1. Pd3PtGe4 (Pm): PBE average volume per atom 17 A^3/atom